Crystal, Space group, System, Functional, Remark, Highest spin moment of any atom [μ_B], lab value
MgCo3O4, C2/m, "(100) surface, 14.3 Å film", PBEsol, not the ground state, 2.446, -
Rh2CoNiTi2Al2, Cmmm, -, LDA, doubtful, 0.001, -
GaAl5N6, "P31m, #157", "neutral gallium-on-nitrogen antisite defect (GaN) (site 1 of 3), 36-atom cell", PBE, doubtful, 0.541, -
siderite (FeCO3), R-3c, -, PBE, -, 3.595, "ordered moment = 5 μB (calcite type, for Fe, neutron diffraction)"
α-VSO5, -, "neutral interstitial hydrogen atom (H_i), 28-atom cell", PBEsol, doubtful: two programs disagree under PBEsol, 1.098, -
wurtzite SiC, -, "neutral vacant carbon site (VC), 36-atom cell", PBE, -, 0.178, -
V4GaS8, "F-43m, #216", "(001) face, 9.7 Å film", PBE, -, 1.339, -
Ca2TiMn2O8, C2/m, -, PBE+U, -, 3.086, -
TiBrCl, P4/nmm, "(100) surface, 11.0 Å film", LDA, -, 1.438, -
CsCNS, "Pnma, #62", "antimony substitutional on sulfur (SbS), 25% Sb", r2SCAN, doubtful, 0.104, -
CdCoBr4, -, sheet, HSE06, -, 2.687, -
ordered BaZr0.5Hf0.25Ti0.25O3, "I4mm, #107", "nitrogen substitutional on oxygen (NO) (site 5 of 5), 8.33% N", r2SCAN, doubtful, 0.534, -